DFT results

With r²SCAN, we obtain for the (100) surface of NbFe4B2 (space group Cmmm) (8.4 Å film) a calculated E_gap of 0.0 eV.
Calculations on a Gd_Ti center in tetragonal SrTiO₃ (space group I4/mcm) (1 in 8) with PBEsol+SOC yield a net spin magnetic moment per cell of 5.967 μB, a highest spin moment of any atom of 6.502 μB and a largest magnitude of the atomic orbital moment μL of 0.089 μB.
Calculations on a sheet of CuGeO₃ (space group C2/m) (1 layer) with r²SCAN (remark: not the ground state) yield a magnetic moment of 0.2 Bohr magnetons per atom.
With PBEsol+D3(BJ), we obtain for AuCu₈ (space group I4/mmm) (remark: doubtful: it includes the strain energy of another functional's geometry) a heat of formation of 0.0 eV per atom.
With r²SCAN, we obtain for YSc₂InN (space group P2/m) a cell parameter a of 4.503 Å, a cell parameter along the b axis of 4.503 Å and a length of lattice vector c of 4.749 Å.
With PBEsol, we obtain for Ga substituting for Ge (site 2 of 3) in Ti3Nb3Ge4 (space group C2) (1 in 12) an electronic density of states near the Fermi level (within about 0.4 eV) of 0.463 states/eV per atom.
With MACE-MPA-0 (machine-learned potential), we obtain for MgCd₂Sn₂Se₅ (space group R3m) a heat of formation of -0.6 eV per atom.
Calculations on a (101)-oriented Ta₂Ge surface (space group I4/mcm) (6.0 Å film) with r2SCAN+D3(BJ) yield an electronic density of states near the Fermi level (within about 0.2 eV) of 0.858 states/eV per atom.